First-principles data

With HSE06 ΔSCF on r²SCAN+rVV10 geometries, we obtain for a surface O atom (bonded to Zn, and to Hf of the adsorbate; accepting an H bond from O; 0.6 Å above the adsorbate-free surface's top heavy atom) beside intact adsorbed HfCl4 on hydroxylated wurtzite ZnO(0001) (5.6 bridging OH/nm²) (areal coverage of 0.92 per square nanometer) (remark: its lab check passed, but had no case like this; the slab has an unscreened polarization field; the slab's own field lowers the top's lines by roughly 0.2 eV against the substrate's; a bond of the surface opens) an E$_{B}$(O 1s) (adsorbate-free surface E$_{vac}$ = 0, calibrated to one experimental line) of 533.28 eV and an O 1s BE shift from the substrate signal of 0.16 eV.
With PBEsol on HSE06 geometries, we obtain for the $\mathrm{Os_{Zr}}$ defect in monoclinic ZrO$_{2}$ (charge +2, spin 1, about C1 symmetry, nucleus: Os with 7 O at 1.88 to 2.10 Å, part of the defect and with the most spin) (remark: transition-metal guests' couplings missed their lab check; the orbital term is left out, and may be large; the isotropic part lacks core polarization) a ¹⁸⁹Os hyperfine anisotropy (A$_{∥}$ − A$_{iso}$)/2 of 21.7 MHz.
With r²SCAN, we obtain for a Ga atom (bonded to 6 O; to 5 O without the defect; 3.88 Å from the defect) at interstitial H (charge -1; as H on metal; nearest metals Ga at 1.6 Å, In at 2.1 Å, Ga at 3.0 Å, Ga at 3.0 Å and Ga at 3.3 Å) in a-InGaO (In:Ga = 1:5) (remark: such values missed their lab check; a learned potential made the glass; usually not the lowest form at this charge; the sign means little, as η is near 1) a ⁷¹Ga C_Q of -4.3 MHz and an asymmetry parameter of the nuclear quadrupole interaction of 0.93.
Calculations on an N dangling bond bonded to three Ga in the Si$_{3}$N$_{4}$/GaN(1$\bar{1}$00) interfacial region (in the GaN, 0.8 Å away from interface 1) with r²SCAN (remark: one site in one model; shallow levels aren't counted; the carrier is trapped on other atoms nearby) yield a stable charge state at the VBM of GaN of 0.00 e and a favored charge state under n-type-limit conditions, E$_{F}$ = E$_{C}$ of GaN of -1 e.
Calculations on the reaction CHC* → CH* + C* on Sc/Si-terminated ScSi(010) (axes c < a < b) with optB88-vdW//rev-vdW-DF2 (remark: the same calculation in rev-vdW-DF2 missed its lab check) yield an intrinsic activation energy of the surface step, from the adsorbed reactant of 1.70 eV.
With r²SCAN, we obtain for the (21$\bar{3}$1) twin in hcp Zr (remark: r2SCAN puts another bulk phase lower; may depend on the cell's size; the boundary is a wide layer) a radius of the largest empty sphere, measured to the nearest atom center of 2.26 Å.
With rev-vdW-DF2, we obtain for the transition state for carbon diffusion into ferromagnetic nickel(111) (2.1 carbon atoms nm⁻², on the path linking the energetically preferred shallow (≤ 2.15 Å) and deeper (2.15–4.3 Å) subsurface positions) a lower of the two C vibrational frequencies perpendicular to the path (host atoms fixed) of 822 1/cm and a vibrational wavenumber of C in the frozen host (upper of two modes normal to the path) of 828 1/cm.
With r²SCAN+rVV10, we obtain for a surface Hf atom (bonded to 6 O; 0.9 Å below the adsorbate-free surface's top heavy atom) beside reacted SiF4 (split into F3Si (on Hf and O) and F (on Hf)) on pristine monoclinic HfO$_{2}$(001) (areal coverage of 0.95 per square nanometer) (remark: the surface is metastable, as it has a lower form; other products may be lower) a min. Hf-O bond distance of 2.02 Å and a longest Hf–O bond length of 2.35 Å.
Calculations on the band of the Si-N stretch of NH2 bonded to Si (mixed with the motion of the slab's own bonds; rock of NH2 bonded to Si; 7 modes per cell) at the reacting site after the step N-MoF5* + N2H4 → N-MoF4(NHNH2)* + HF (earlier: MoF6 binds at N-H and loses F as HF; one surface proton had also moved) on NH$_{2}$/NH-terminated β-Si$_{3}$N$_{4}$(0001) (6.0 NH$_{2}$ nm⁻², 6.0 NH nm⁻²) (A$_{cell}$ = 1.5 nm²) with rev-vdW-DF2 (remark: such values missed their lab check in r2SCAN+rVV10; the product may have lower forms) yield an intensity-weighted ⟨ν̃_harm⟩ of 845 1/cm.
With ωB97M-V//ωB97X-D3(BJ), we obtain for the gas-phase dissociation Mg(EtCp)F⁻ → MgF⁻ + EtCp (remark: not checked against measurements) an energy of dissociation at 0 K of 2.18 eV.
With RPBE//r²SCAN+rVV10, we obtain for the removal of one surface atom as SiCl(g) on 4H-SiC(0001), with one H on each top Si atom, after replacing 12.2 H per nm² by Cl (0.98 nm² cell) (remark: not checked against measurements; a rebuilt layer, which a real surface needn't reach; an upper bound; on the hexagonally stacked one of this polytype's two terraces) a removal energy of the most easily removed site found, with surface species providing any ligands of 6.59 eV.
With r²SCAN+rVV10, we obtain for non-polar orthorhombic (Pbcn) HfO2 with Mg on 3.12% of the cation sites and W on 3.12% of the cation sites (stress-free, one quasi-random Hf30MgWO64 cell) (remark: not checked against measurements) a calculated band gap (counting any defect levels) of 3.34 eV.
With r²SCAN+rVV10, we obtain for a single rhenium adatom on a bare TaC(100) surface (remark: this method missed its lab check on metal adatoms; functionals disagree on its spin) an energy of adsorption from the free atom (negative for stable adsorption) of -4.267 eV.
With LAK on r²SCAN geometries, we obtain for an In atom (bonded to 5 O; to 6 O without the defect; 3.20 Å from the defect) at interstitial H (charge +1; as a hydroxyl; nearest metals Ga at 2.5 Å, In at 2.5 Å, In at 2.6 Å, In at 2.6 Å and In at 3.1 Å) in a-InGaO (In:Ga = 3:1) (remark: such values missed their lab check, which had only other elements; a learned potential made the glass) a nuclear quadrupole interaction constant C_Q(¹¹⁵In) of 343 MHz.
Calculations on the reaction Al(OCH3)2* + CH3OH(g) → Al(OCH3)3* + H* (on O) at a top Al atom (originally bonded to 3 O) on bare α-Al2O3(0001) (1.37 nm² cell) with ωB97M-V//r²SCAN+rVV10 (remark: not checked against measurements) yield a reaction energy ΔE for taking up the ligand of -3.36 eV.
Calculations on an Ir atom dissolved interstitially in amorphous Na$_{2}$Si$_{2}$O$_{5}$ (charge state +1, averaged over the lowest-energy site in each cell) with r²SCAN (remark: this method missed its lab check; a learned potential made the glass) yield a nearest-neighbour distance from Ir of 2.04 Å.
Calculations on the reaction SiCl3N(CH3)2* → SiCl2N(CH3)2* + Cl* on Si/Ti-terminated Ti5Si3(0001) with harmonic transition-state theory on RPBE//rev-vdW-DF2 (remark: the program warned about an electronic state; the saddle is mainly another motion than the bond's breaking; the reactant is unbound in this method, so this means little) yield a log10 of the rate constant of the forward reaction in s⁻¹ at 200 °C of 13.0, a log10 of the rate constant of the forward reaction in s⁻¹ at 300 °C of 13.1 and a log10 of the rate constant of the forward reaction in s⁻¹ at 400 °C of 13.1.
Calculations on a C atom (in C4H10AlO; bonded to H, O and 2 C) of reacted AlMe2(OiPr) (split into C4H10AlO (on Ga and O) and CH3 (on Ga)) on pristine β-Ga$_{2}$O$_{3}$(010) (areal coverage of 0.73 per square nanometer) with PBEsol ΔSCF on r²SCAN+rVV10 geometries (remark: its lab check passed, but had no case like this; the surface is metastable, as it has a lower form; other products may be lower) yield an E$_{B}$(C 1s) (adsorbate-free surface E$_{vac}$ = 0, calibrated to one experimental line) of 291.93 eV.
Calculations on an In atom (bonded to 5 O; 3.70 Å from the defect) at an O vacancy holding one H (charge -1; as H on metal; the missing O was bonded to 3 In; nearest metals In at 1.7 Å, In at 1.7 Å, In at 2.2 Å, Zn at 3.1 Å and Zn at 3.3 Å) in low-density amorphous InGaZnO$_{4}$ (4.75 g/cm³) with r²SCAN (remark: not checked against measurements; a learned potential made the glass; it may ionize in a larger cell; metals trap two of the electrons, and in HSE06 such forms are almost never as stable as charge +1; without the cell's charged background, about 0.2 eV higher per unit of positive charge; with the core hole its sign may differ) yield an initial-state In 1s core-level binding energy shift relative to the In average in the defect-free film of 0.10 eV and a change in the atom's initial-state In 1s binding energy on introducing the defect of 0.17 eV.
With r²SCAN+rVV10 with HSE06 band edges, we obtain for the $\mathrm{Rh_{Sb}}$ defect in rhombohedral Sb$_{2}$Te$_{3}$ (space group R$\bar{3}$m) (optimal growth conditions for doping, Rh at -1.4 eV and Sb at -0.27 eV on a chemical-potential scale where the pure elements are 0) (remark: an unsure finite-size correction; not checked against measurements) a defect formation energy of the 0 charge state for E$_{F}$ at the valence band edge of 0.90 eV and a formation energy (E$_{F}$ = E$_{g}$/2) of 0.90 eV.
With r²SCAN, we obtain for an O atom (bonded to 2 Ga and 1 Zn; 3.76 Å from the defect) at interstitial H (charge +1; as a hydroxyl; nearest metals Ga at 2.5 Å, Ga at 2.6 Å, Ga at 2.7 Å, Zn at 2.9 Å and Ga at 2.9 Å) in a-GaZnO (Ga:Zn = 2:1) (remark: not checked against measurements; a learned potential made the glass; includes a lasting rearrangement of the glass; without the cell's charged background, about 0.2 eV higher per unit of positive charge; with the core hole its sign may differ) an initial-state O 1s core-level binding energy shift relative to the O average in the defect-free film of 0.27 eV and a change in the atom's initial-state O 1s binding energy on introducing the defect of 0.15 eV.
Calculations on a Ga atom (bonded to 4 N at 1.91 to 2.05 Å; 3.2 Å from the defect's centre; 4.3 Å into the GaN from the interface at the N face (000-1) of GaN) at a Ga vacancy (charge +3; 4.2 Å into the GaN from the interface at the N face (000-1) of GaN) in a stack of Al2O3 on GaN(0001) with HSE (remark: one small model of the interface; the glass has partly ordered; atoms move off their sites) yield a ground-state intrinsic atomic orbital charge q$_{IAO}$ of Ga of 0.87 e.
Calculations on (001)-oriented polar orthorhombic Hf$_{0.5}$Zr$_{0.5}$O$_{2}$ (space group Pca2_1) between short-circuited tantalum-terminated TaN(111) electrodes (8 cation planes thick, ordered alloy, rock-salt TaN strained to fit the film, abrupt single-domain model, polarization counted from cubic fluorite, with 1 O added for each outermost cation at its top interface, polarized toward the top interface) with LDA on r²SCAN+rVV10 geometries (remark: the same calculation in HSE06 missed its lab check; an electrode reconstructed) yield an n-type SBH (polarization away from the interface) of 0.79 eV, an electron SBH at the interface on the head side of the polarization vector of 0.61 eV, a depth of the valence-band maximum below the electrode Fermi level (P away from the interface) of 3.22 eV and a hole barrier Φ$_{h}$ at the interface with positive bound polarization charge of 3.40 eV.
Calculations on gaseous Cu(nacnac)(N2) (name: (N,N'-dimethyl-2,4-pentanediiminato)(dinitrogen)copper) with binary-encounter-Bethe (BEB) theory on Hartree-Fock orbitals with an ωB97M-V threshold (remark: not checked against measurements) yield an electron-impact TICS at 50 eV of 23.6 Å², an electron-impact TICS at 70 eV of 25.8 Å², an electron-impact TICS at 100 eV of 25.9 Å², an electron-impact TICS at 200 eV of 21.8 Å², an electron-impact TICS at 500 eV of 13.6 Å² and an electron-impact TICS at 1000 eV of 8.49 Å².
Calculations on the $\mathrm{Ag_{Al}}$ defect in rhombohedral perovskite AlLaO$_{3}$ with HSE yield an Ag–O nearest-neighbour bond length for charge +2 of 1.94 Å, a Δr(Ag) from the lattice site, q = +2 of 0.00 Å, an Ag–O nearest-neighbour bond length for charge +1 of 1.95 Å, a Δr(Ag) from the lattice site, q = +1 of 0.00 Å, an Ag–O nearest-neighbour bond length for charge 0 of 2.06 Å and a Δr(Ag) from the lattice site, q = 0 of 0.00 Å.
Calculations on an O atom (neighbours Ga at 1.94 Å (which has 4 O), Ga at 1.97 Å (5 O), Ga at 2.07 Å (5 O); 2.23 Å from the defect) at an O vacancy holding one H (charge +1; as H on metal; the missing O was bonded to 3 Ga; nearest metals Ga at 1.8 Å, Ga at 1.8 Å, Ga at 2.0 Å, Zn at 2.9 Å and Ga at 3.0 Å) in a-GaZnO (Ga:Zn = 5:1) with r²SCAN ΔSCF (remark: not checked against measurements; a learned potential made the glass; without the cell's charged background, about 0.2 eV higher per unit of positive charge) yield an oxygen 1s core-level binding energy minus its mean value in the film without defects of -0.15 eV.
Calculations on the $\mathrm{Co_{Y}}$ defect in cubic Y$_{2}$O$_{3}$ (charge +2, spin 3, on the Y site with 6 O at a mean 2.28 Å, about C1 symmetry, nucleus: O with 1 Co at 1.84 Å and 3 Y at 2.45 to 2.64 Å, 1.84 Å from the atom with the most spin) with HSE (remark: a lower, rearranged state exists) yield a spin-up minus spin-down p occupation in the atom's PAW sphere of 0.414 electrons.
With r²SCAN, we obtain for a Zn atom (bonded to 4 O; 3.67 Å from the defect) at an O vacancy holding two H (charge 0; as two H on metals; the missing O was bonded to 3 In and 1 Zn; nearest metals In at 2.0 Å, In at 2.1 Å, In at 2.4 Å, Zn at 2.7 Å and In at 3.3 Å) in a-InZnO (In:Zn = 2:1) (remark: not checked against measurements; a learned potential made the glass; with the core hole its sign may differ) an initial-state Zn 1s core-level binding energy shift relative to the Zn average in the defect-free film of 0.24 eV and a change in the atom's initial-state Zn 1s binding energy on introducing the defect of 0.07 eV.
With RPBE on rescaled r²SCAN geometries, we obtain for an unsupported (112) film with a thickness of 0.61 nm, made of Pt$_{2}$Si (space group I4/mmm) (3-layer slab) (remark: not checked against measurements) a per-atom excess energy E$_{exc}$ vs. bulk (0 K) of 0.369 eV atom⁻¹ and an excess energy per unit nominal surface area at 0 K of 1.14 J/m².
With HSE, we obtain for the $\mathrm{Os_{Ti}}$ defect in rutile (TiO$_{2}$) (charge 0, spin 1, about D2h symmetry, nucleus: Ti with 6 O at 1.92 to 1.97 Å, 3.59 Å from the atom with the most spin, mean of 4 alike) (remark: hardly checked against measurements for such a metal) an isotropic HFCC of titanium-47 of 0.41 MHz and an A$_{dip}$(⁴⁷Ti) (A∥ = A$_{iso}$ + 2A_dip) of 0.07 MHz.
With r²SCAN on HSE06 geometries, we obtain for the ($\mathrm{Al_{Ge}}$–$\mathrm{V_{O}}$) defect complex in α-quartz GeO$_{2}$ (space group P3$_{1}$21) (charge 0, spin 1/2, about C1 symmetry, nucleus: O with 2 Ge at 1.74 to 1.76 Å, 1.76 Å from the atom with the most spin) a ¹⁷O quadrupole coupling constant of -7.56 MHz and a net unpaired spin inside the atomic Voronoi polyhedron of 0.077 electrons.
Calculations on AlMe2(OiPr) adsorbed on bare Pd(111) (coverage 0.95 per nm², intact) with rev-vdW-DF2 (remark: the same calculation in r2SCAN+rVV10 missed its lab check; partly dissociated, with a bond stretched by over 18%; counts from the monomer, though the vapour can be largely dimers) yield an adsorption energy (negative if bound) of -2.11 eV.